1. trigonal Al4N3P (11-20) (P3m1), 8.2 Å thick: DFT-LDA surface energy 1.3 J/m²